compound  symmetry  method  ΔHf [eV/atom]
lithium neodymium germanide Li₄Nd₃Ge₄  Immm, #71  r²SCAN  -0.75
ordered Sn₀.₅Ge₀.₅Se  R3m, #160  r²SCAN  -0.28
copper zinc indium sulfide CuZn₃InS₅  P1, #1  r²SCAN  -0.83
intermetallic Re₈CuAl₅  P4/mmm, #123  r²SCAN  -0.30
Ti₃NbO₇N  Cm, #8  r²SCAN  -2.95
cadmium hafnium niobium oxide Cd₂HfNbO₆  R-3, #148  r²SCAN  -2.50
CaAl2N2  P63/mmc  r²SCAN  -1.15
zirconium aluminum silicide ZrAlSi  Cmcm, #63  r²SCAN  -0.57
terbium thorium carbide Tb₃ThC₂  R-3m, #166  vdW-DF-cx  -0.30
calcium gallium antimonide Ca₅Ga₂Sb₆  Pbam, #55  r²SCAN  -0.92
aluminum tin oxide Al₂SnO₅  Cm, #8  r²SCAN  -2.68
Be₂SiTe₄  I-42m, #121  r2SCAN+rVV10  -0.16
Bi2In2Ga3SnO11  P3m1  r²SCAN  -1.62
potassium pentavanadate  P-1, #2  r2SCAN+rVV10  -2.53
gallium niobium sulfide GaNb₃S₆  P6₃22, #182  HSE  -1.16
gadolinium molybdenum oxide Gd₂MoO₆  C2/c, #15  r²SCAN  -3.15